When interstitial Ir in amorphous WSi<sub>2</sub> (initial guess: largest voids, structure relaxed, mean across sites) is calculated with PBEsol on r2SCAN geometries (remark: not checked against measurements; a learned potential made the glass), the solution energy with bulk iridium as the reference state is -1.43 eV.
When a single Ru impurity in phosphosilicate glass at 1 P : 8 Si (charge +2, Fermi level at the gap centre, ⟨lowest-energy site⟩ averaged over the simulation cells) is calculated with PBEsol on r2SCAN geometries (remark: not checked against measurements; the glass is a bond-switching model), the solution energy with bulk ruthenium as the reference state is 6.76 eV and the formation energy with μ_Ru set to the energy of an isolated Ru atom is -1.00 eV.
We ran rev-vdW-DF2 on r2SCAN+rVV10 geometries on one Ne atom in SiO<sub>2</sub> (amorphous, densified) (at one cell's lowest site, centred 3.02 Å from the nearest atom of the undisturbed glass, closest contacts Ne to O 3.03 Å and Ne to O 3.03 Å) (remark: not checked against measurements; the glass is a bond-switching model) and found that its solution energy (relative to the free gas, negative if bound) is -0.10 eV.
We ran PBE0-D3(BJ) on r2SCAN+rVV10 geometries on one Cl2 molecule in organosilicate glass (SiCOH) with CH2 as a quarter of its bridges (modelled as Si32C16O48H32) (at one cell's lowest site, centred 2.84 Å from the nearest atom of the undisturbed glass, closest contact Cl to O 2.66 Å) (remark: not checked against measurements; the glass is a bond-switching model; for the intact gas, which may also react with the glass) and found that its solution energy (relative to the free gas, negative if bound) is -0.49 eV.
When F trapped at a vacancy of N in TiN (Fm-3m, cubic) (6 Ti and 12 N around F, counting N vacancy formation relative to pure N, F supplied by HF with loss of H<sub>2</sub>) is calculated with r²SCAN (remark: not checked against measurements), the solution energy without ZPE correction is 2.53 eV and the dissolution energy including zero-point vibrational energy is 2.46 eV.
We ran optB86b-vdW on r2SCAN geometries on Co<sub>P</sub> in MoP (P-6m2, hexagonal) (rich conditions defined by equilibrium with the elemental solids or by vacancy formation energies falling to zero, other intermetallic or compound phases disregarded) (remark: not checked against measurements) and found that its dissolution energy of Co from bulk Co (Mo-rich) is 1.67 eV and its dissolution energy of Co from bulk Co (P-rich) is 3.04 eV.
We ran RPBE on r2SCAN geometries on Ru<sub>Mo</sub> in MoC (P-6m2, hexagonal) (rich conditions defined by equilibrium with the elemental solids or by vacancy formation energies falling to zero, other intermetallic or compound phases disregarded) (remark: not checked against measurements) and found that its dissolution energy of Ru from bulk Ru (Mo-rich) is 0.94 eV and its dissolution energy of Ru from bulk Ru (C-rich) is 0.57 eV.
We ran PBEsol on r2SCAN geometries on an additional Ru atom in BPSG containing three B and two P atoms for every 14 Si atoms (charge +2, Fermi level at the gap centre, ⟨lowest-energy site⟩ averaged over the simulation cells) (remark: not checked against measurements; the glass is a bond-switching model) and found that its solution energy with bulk ruthenium as the reference state is 6.57 eV and its formation energy with μ_Ru set to the energy of an isolated Ru atom is -1.20 eV.
When interstitial Ta in amorphous Ti<sub>47</sub>N<sub>33</sub>O<sub>20</sub> (initial guess: largest voids, structure relaxed, mean across sites) is calculated with r²SCAN (remark: not checked against measurements; a learned potential made the glass), the solution energy with bulk tantalum as the reference state is 0.79 eV.
We ran r²SCAN on Zr<sub>Ni</sub> in NiAl (Pm-3m, cubic) (remark: not checked against measurements) and found that its dissolution energy of Zr with elemental bulk Zr and Ni as reference states is 3.09 eV.
When lanthanum interstitial in amorphous hydrogenated silicon, 10 at.% hydrogen (charge +3, Fermi level at the gap centre, ⟨lowest-energy site⟩ averaged over the simulation cells) is calculated with PBEsol on r2SCAN geometries (remark: not checked against measurements; a learned potential made the glass; the glass settled further in some cells; this method may prefer other sites), the solution energy with bulk lanthanum as the reference state is -0.96 eV and the formation energy with μ_La set to the energy of an isolated La atom is -5.71 eV.
We ran RPBE on r2SCAN geometries on interstitial B in amorphous Ta<sub>2</sub>N (initial guess: largest voids, structure relaxed, mean across sites) (remark: not checked against measurements; a learned potential made the glass; the glass settled further at some sites) and found that its solution energy with bulk boron as the reference state is -0.44 eV.
When one triplet O2 molecule in hydrogenated amorphous silicon carbide (SiC:H) with 42% H (modelled as Si40C44H60) (at one cell's lowest site, centred 2.45 Å from the nearest atom of the undisturbed glass, closest contact O to H 2.41 Å) is calculated with rev-vdW-DF2 on r2SCAN+rVV10 geometries (remark: not checked against measurements; the glass is a bond-switching model; the search can miss sites where the gas takes an electron or reacts), the solution energy (relative to the free gas, negative if bound) is -0.23 eV.
When interstitial Li in amorphous Si<sub>4</sub>O<sub>5</sub>N<sub>2</sub> (charge +1, Fermi level at the gap centre, ⟨lowest-energy site⟩ averaged over the simulation cells) is calculated with HSE06 on r2SCAN geometries (remark: not checked against measurements; a learned potential made the glass), the formation energy with μ_Li set to the energy of an isolated Li atom is -3.03 eV.
When interstitial W in amorphous TiSi (initial guess: largest voids, structure relaxed, mean across sites) is calculated with PBEsol on r2SCAN geometries (remark: not checked against measurements; a learned potential made the glass), the solution energy with bulk tungsten as the reference state is 0.42 eV.
When one N2 molecule in amorphous hydrogenated silicon carbonitride (a-SiCN:H) containing 39 at.% hydrogen (Si<sub>36</sub>N<sub>22</sub>C<sub>28</sub>H<sub>54</sub> model) (energetically preferred site in one glass model, centered 2.2 Å from the nearest atom of the unperturbed network, closest approach N–H at 2.47 Å) is calculated with r2SCAN on r2SCAN+rVV10 geometries (remark: not checked against measurements; the glass is a bond-switching model), the solution energy (relative to the free gas, negative if bound) is 0.14 eV.